Calculated properties

| crystal | space group | method | absorption cross section per unit volume of a small sphere in water from 400 to 700 nm [μm²/μm³] | absorption cross section per unit volume of a small sphere in water from 700 to 1350 nm [μm²/μm³] |
|---|---|---|---|---|
| lanthanum nickel carbide | Amm2, no. 38 | r2SCAN | 14 | 6.3 |